{"formula": "hydrogen–tellurium neutral-atom pair in isolation", "case": "energies in the center-of-mass system, collision at zero impact parameter, lowest state found", "xc": "scalar-relativistic CCSD(T)", "remark": "not checked against measurements", "minimum internuclear distance at a collision energy of 1 eV [angstrom]": 1.189, "minimum internuclear distance at a collision energy of 3 eV [angstrom]": 1.120, "minimum internuclear distance at a collision energy of 10 eV [angstrom]": 0.975, "minimum internuclear distance at a collision energy of 30 eV [angstrom]": 0.780, "minimum internuclear distance at a collision energy of 100 eV [angstrom]": 0.539, "minimum internuclear distance at a collision energy of 300 eV [angstrom]": 0.3593}
{"formula": "O interstitial in amorphous In-Ga-Zn-O (In:Ga:Zn = 1:3:6)", "case": "at a site where it rests at charge 0 as a peroxide ion, with O bonded to Ga at 1.93 Å, Ga at 1.95 Å, and O bonded to Zn at 1.97 Å, Zn at 2.05 Å, Fermi level at the conduction band minimum, against ½O2", "xc": "HSE06 (relaxed in HSE06)", "remark": "a learned potential made the glass; not checked against measurements, and a related check on crystals missed; one site in one model", "defect formation energy, q = 0 [eV]": 0.94, "defect formation energy, q = -2 [eV]": -1.50}
{"formula": "SiH2Br⁺ formation from gaseous SiH2BrI⁺ by neutral loss of I", "xc": "ωB97M-V//ωB97X-D3(BJ)", "remark": "not checked against measurements", "dissociation energy D_0 [eV]": 1.13}
{"formula": "gas-phase reaction GeCl4(AsH3) → GeCl4 + AsH3", "xc": "ωB97M(2)//PBE0-D3(BJ)", "remark": "not checked against measurements; a ligand is only loosely held", "BDE at 298 K [kJ mol⁻¹]": 2.8}